First-principles data

## tellurium trioxide, two-dimensional (2D) nanosheet
HLE17 results
E_vac − E_VBM: 11.34 eV

## monoclinic YScMn2CSi2 (010) surface (Cm, no. 8), slab thickness = 5.5 Å
DFT (r2SCAN) results
WF: 3.92 eV